Computed values

1. gas-phase dissociation InPhCl2 → InPhCl + Cl: r²SCAN-D4//ωB97X-D3(BJ) (remark: not checked against measurements) bond dissociation energy at 0 K 3.89 eV
2. gas-phase dissociation InMeBr2 → InMeBr + Br: B2GP-PLYP-D3(BJ)//ωB97X-D3(BJ) (remark: not checked against measurements) bond dissociation energy at 0 K 3.40 eV
3. gas-phase dissociation LaCl2(OMe) → LaCl2 + OCH3: r²SCAN-D4//ωB97X-D3(BJ) (remark: not checked against measurements) bond dissociation energy at 0 K 4.74 eV
4. gas-phase dissociation iPr-fmd → (CH3)2CHNCNCH(CH3)2 + H, parent molecule: the neutral radical of the N,N'-diisopropylformamidinato ligand: B2GP-PLYP-D3(BJ)//ωB97X-D3(BJ) (remark: not checked against measurements) bond dissociation energy at 0 K 1.22 eV
5. cleavage of the AsBr2–O bond in gas-phase AsOBr2: r²SCAN-D4//ωB97X-D3(BJ) (remark: not checked against measurements) bond dissociation energy at 0 K 3.56 eV
6. the gas-phase dissociation RhClBr2 → RhBr2 + Cl: B2GP-PLYP-D3(BJ)//ωB97X-D3(BJ) (remark: not checked against measurements; a ground state's spin is unsure) bond dissociation energy at 0 K 2.50 eV
7. vapor-phase MoCl4(NH2) splitting into neutral MoCl4 and NH2 fragments: r²SCAN-D4//ωB97X-D3(BJ) (remark: not checked against measurements) bond dissociation energy at 0 K 2.20 eV
8. gas-phase dissociation AlCl2(NEtMe) → AlCl(NEtMe) + Cl: ωB97M-V//ωB97X-D3(BJ) (remark: not checked against measurements) bond dissociation energy at 0 K 5.20 eV
9. gas-phase dissociation GaMe(dmae) → Ga(dmae) + CH3, dmae: 2-dimethylaminoethoxo: ωB97M-V//ωB97X-D3(BJ) (remark: not checked against measurements) bond dissociation energy at 0 K 1.04 eV
10. the gas-phase dissociation SiH2FI → SiH2F + I: r²SCAN-D4//ωB97X-D3(BJ) (remark: not checked against measurements) bond dissociation energy at 0 K 3.21 eV
11. cleavage of the TiCl3–H bond in gas-phase TiHCl3: r²SCAN-D4//ωB97X-D3(BJ) (remark: not checked against measurements) bond dissociation energy at 0 K 2.26 eV
12. the gas-phase dissociation SiHClI2 → SiClI2 + H: CCSD(T)//ωB97X-D3(BJ) (remark: not checked against measurements) bond dissociation energy at 0 K 3.66 eV
13. gas-phase dissociation InMe2(NMe3) → InMe2 + NMe3: ωB97M-V//ωB97X-D3(BJ) (remark: not checked against measurements) bond dissociation energy at 0 K 0.68 eV
14. gas-phase dissociation Ti(C5Me5)(OMe)2 → Ti(OMe)2 + C5Me5: r²SCAN-D4//ωB97X-D3(BJ) (remark: not checked against measurements) bond dissociation energy at 0 K 3.79 eV
15. gas-phase dissociation Si(OMe)3(OEt) → Si(OMe)2(OEt) + OCH3: B2GP-PLYP-D3(BJ)//ωB97X-D3(BJ) (remark: not checked against measurements) bond dissociation energy at 0 K 5.32 eV
16. gas-phase dissociation SnCl3(StBu) → SnCl3 + StBu: ωB97M-V//ωB97X-D3(BJ) (remark: not checked against measurements) bond dissociation energy at 0 K 2.86 eV
17. cleavage of the MoF2Cl3–F bond in gas-phase MoF3Cl3: r²SCAN-D4//ωB97X-D3(BJ) (remark: not checked against measurements) bond dissociation energy at 0 K 3.47 eV
18. cleavage of the SiH3O–O bond in gas-phase SiH3OO, parent molecule: silylperoxyl radical: r²SCAN-D4//ωB97X-D3(BJ) (remark: not checked against measurements) bond dissociation energy at 0 K 2.71 eV
19. the gas-phase dissociation HfF(OH)2 → HfF(OH) + OH: PBE0-D3(BJ)//ωB97X-D3(BJ) (remark: not checked against measurements) bond dissociation energy at 0 K 5.47 eV
20. fragmentation of ZnH into zinc and hydrogen atoms in the vapor phase: B2GP-PLYP-D3(BJ)//ωB97X-D3(BJ) (remark: not checked against measurements) bond dissociation energy at 0 K 0.82 eV
21. the gas-phase dissociation MoCl2(OH) → MoCl(OH) + Cl: PBE0-D3(BJ)//ωB97X-D3(BJ) (remark: not checked against measurements) bond dissociation energy at 0 K 4.15 eV
22. vapor-phase W(CO)2(NO) splitting into neutral W(CO)(NO) and CO fragments: r²SCAN-D4//ωB97X-D3(BJ) (remark: not checked against measurements) bond dissociation energy at 0 K 2.29 eV
23. gas-phase dissociation Rh(MeCp)(C2H4) → Rh(C2H4) + MeCp: B2GP-PLYP-D3(BJ)//ωB97X-D3(BJ) (remark: not checked against measurements) bond dissociation energy at 0 K 3.54 eV
24. gas-phase dissociation Mo(NtBu)2H → Mo(NtBu)2 + H: r²SCAN-D4//ωB97X-D3(BJ) (remark: not checked against measurements; a ground state's spin is unsure) bond dissociation energy at 0 K 3.08 eV
25. cleavage of the TeF5–F bond in gas-phase TeF6: B2GP-PLYP-D3(BJ)//ωB97X-D3(BJ) (remark: not checked against measurements) bond dissociation energy at 0 K 4.22 eV
26. reaction CH2=CF(g) → C2HF(g) + H(g), parent molecule: 1-fluorovinyl radical: ωB97M-V//ωB97X-D3(BJ) (remark: not checked against measurements) bond dissociation energy at 0 K 2.16 eV
27. vapor-phase IrH(PF3)4 splitting into neutral IrH(PF3)3 and PF3 fragments: B2GP-PLYP-D3(BJ)//ωB97X-D3(BJ) (remark: not checked against measurements) bond dissociation energy at 0 K 1.95 eV
28. cleavage of the ZnCl–F bond in gas-phase ZnFCl: B2GP-PLYP-D3(BJ)//ωB97X-D3(BJ) (remark: not checked against measurements) bond dissociation energy at 0 K 5.12 eV
29. gas-phase dissociation GeMeF → GeF + CH3: CCSD(T)//ωB97X-D3(BJ) (remark: not checked against measurements) bond dissociation energy at 0 K 2.79 eV
30. Zn(OAc)(g) dissociating to Zn(g) and OAc(g): CCSD(T)//ωB97X-D3(BJ) (remark: not checked against measurements) bond dissociation energy at 0 K 2.24 eV
31. gas-phase dissociation GeMe(OH)2 → GeMe(OH) + OH: ωB97M-V//ωB97X-D3(BJ) (remark: not checked against measurements) bond dissociation energy at 0 K 2.67 eV
32. the gas-phase dissociation SiMe2(nBu) → SiMe2 + nBu: CCSD(T)//ωB97X-D3(BJ) (remark: not checked against measurements) bond dissociation energy at 0 K 2.53 eV